Calculated properties

compound; space group; method; result; measured
Rb2PtCl4; P4/mmm; DFT (r2SCAN); calculated least direct gap 2.29 eV; -
calcium silicon nitride; I-42d; hybrid DFT (HSE06); calculated least direct gap 5.64 eV; CaSiN2 (orthorhombic, Pbca): optical gap 4.16 eV (powder, diffuse reflection spectrum)
Li₃(OH)₂I; Pmmn; hybrid DFT (HSE06); calculated least direct gap 4.49 eV; -
Ag₂Cd₅In₄Se₁₂; P2₁; hybrid DFT (HSE06); calculated least direct gap 1.50 eV; -
thallium tetrathiophosphate; I-43m; hybrid DFT (HSE06); calculated least direct gap 2.44 eV; Tl3PS4 (Pnma): band gap 2.2 eV (from P K emission and absorption edges, error 0.3 eV, X-ray emission and absorption)
Ag₂InGaS₄; I-4; hybrid DFT (HSE06); calculated least direct gap 1.83 eV; -
strontium magnesium fluoride; Cmcm; hybrid DFT (HSE06); calculated least direct gap 8.78 eV; -
TlAgS; Pnma; HSE06+D3; "calculated least direct gap 1.43 eV; density 8.90 g/cm³; energy above competing phases -10 meV/atom"; -